DFT results

With r2SCAN+rVV10, we obtain for H2O2 on the siloxane-terminated α-quartz SiO2(0001) surface (coverage 0.70 per nm², intact) a shortest H-bond donated by the adsorbate (O–H···O, H···acceptor distance) of 2.28 Å, a largest-magnitude change in O-H bond length on adsorption (signed) of 0.002 Å and a largest O-O bond length change, adsorbed minus free molecule of 0.000 Å. Calculations on HI adsorbed on amorphous Al2O3 with 7.2 OH per nm² (coverage 0.90 per nm², intact) with r2SCAN+rVV10 (remark: one small patch, and a learned potential made the glass; the surface is metastable, as it has a lower form; at best metastable, as a reacted form is lower in r2SCAN+rVV10) yield a shortest H-bond distance r(H···O), adsorbate I-H donor of 1.77 Å and a largest-magnitude change in I-H bond length on adsorption (signed) of 0.052 Å.